Calculated properties

When Cu substituting for Si at the coincidence interface of Si-terminated CoSi2(111) with N-terminated wurtzite AlN(000-1) (most stable site, one solute atom per 1.10 nm², matched at 9:13 surface cells, rotated by 13.9°, AlN strained by 0.7% and 0.7%) is calculated with DFT (r2SCAN) (remark: an idealized interface, with no sites tried inside the AlN), the shortest Cu-Si distance from the solute is 2.32 Å, the shortest Cu-N distance from the solute is 2.35 Å, the shortest Cu-Co distance from the solute is 2.51 Å, the shortest Cu-Al distance from the solute is 2.76 Å, the Bader charge of the Cu solute is 0.10 e and the Hirshfeld magnetic moment of the Cu solute is 0.00 μB. When Cu-for-Si substitution at the B20 CoSi(001)//O-terminated α-quartz SiO$_2$(0001) coincidence interface (minimum-energy site, areal solute density 1/1.54 nm⁻², commensurate 8:7 surface cells, θ = 0°, ε(SiO$_2$) = 2.9%, 1.8%) is calculated with DFT (r2SCAN) (remark: an idealized interface, with no sites tried inside the SiO2; the partner has distorted; r2SCAN probably overstates its magnetism; the host has moments that may be an artifact; the interface was relaxed in a higher electronic state), the shortest Cu-Si distance from the solute is 2.36 Å, the shortest Cu-Co distance from the solute is 2.41 Å, the shortest Cu-O distance from the solute is 3.21 Å, the Bader charge of the Cu solute is 0.02 e, the Hirshfeld magnetic moment of the Cu solute is 0.02 μB and the Voronoi volume of the Cu solute is 14.4 Å³.